First-principles data

HSE06 on r2SCAN geometries run on melt-quenched amorphous InGaZnO₄ (quench rate 3 K/ps), O atom (bonded to 3 In; 2.77 Å from the defect) at an O vacancy holding one H (charge -1; as H on metal; the missing O was bonded to 2 In and 1 Ga; nearest metals Ga at 1.7 Å, In at 1.8 Å, In at 2.2 Å, Ga at 3.3 Å and Zn at 3.5 Å) (remark: such values missed their lab check; a learned potential made the glass; it may ionize in a larger cell; metals trap two of the electrons, and in HSE06 such forms are almost never as stable as charge +1) finished: quadrupole coupling C_Q of ¹⁷O = 4.83 MHz